Simulation summary

PBEsol predicts that ordered Ba$_{0.5}$Sr$_{0.5}$CaSn [Pmn2$_1$, No. 31] (remark: doubtful: the gap is so narrow that the bands may be inverted) has an electron effective mass m* of 0.16 m_e. LDA gives BeMgSe2 [I-42d] a theoretical direct gap E$_g$,dir of 2.545 eV.